Simulation summary

DFT (PBEsol) gives Li12Ca2La2Te3 (space group P4/nmm) a bulk modulus of 24 GPa.
DFT (PBEsol) predicts that Sc2TiNbCN3 (space group P63mc, #186) has a bulk modulus of 257 GPa.
DFT (PBEsol) predicts that KAu2 (space group Fd-3m, #227) has a bulk modulus of 71 GPa.
r2SCAN meta-GGA predicts that MgGa3ZrN5 (space group R3m, #160) has a bulk modulus of 186 GPa.